First-principles data

Within r2SCAN, V3Co20B6 (Fm-3m) is found to have a formation energy of -0.19 eV per atom.
tetragonal BiOCl (P4/nmm) was studied in r2SCAN, where its shear modulus equals 29 GPa and its Young's modulus equals 72 GPa.